DFT results

monoclinic AlGa3BAs5(010) surface (space group Cm, monoclinic), 3.9 Å thin film by r2SCAN+D3(BJ) → electron affinity χ 3.7 eV
W2Se3Te, S substituting for Se (site 1 of 3) in a sheet, 8.33% S by HSE03 (remark: doubtful) → electron affinity χ 5.2 eV